Computed values

Q: What does GGA-PBEsol give for interstitial Cr in 3C-SiC [F-43m] (charge +1, 5 unpaired electrons)?
A: The diagonal element of the isotropic on-site force-constant matrix of Cr is 25.9 eV/Å².

Q: What does GGA-PBEsol give for a Cr_Al center in wurtzite AlN (charge state -1, 4 unpaired electrons) (remark: sensitive to a small gap between the defect's levels)?
A: The Cr self-force constant along the softest principal axis is 7.0 eV/Å², the on-site force constant of Cr along the intermediate principal axis is 7.0 eV/Å² and the Cr self-force constant along the stiffest principal axis is 16.5 eV/Å².